crystal  system  functional  remark  quadrupole coupling C_Q of ¹⁷O [MHz]
low-density amorphous structure of InGaZnO₄ at 5.24 grams per cubic centimetre  O atom (bonded to 1 In, 1 Ga and 1 Zn; 2.77 Å from the defect) at an O vacancy holding one H (charge +1; as H on metal; the missing O was bonded to 2 Ga and 2 Zn; nearest metals Ga at 1.8 Å, Ga at 1.9 Å, Zn at 2.6 Å, Zn at 3.3 Å and Zn at 3.6 Å)  HSE06 on r2SCAN geometries  such values missed their lab check; a learned potential made the glass  4.92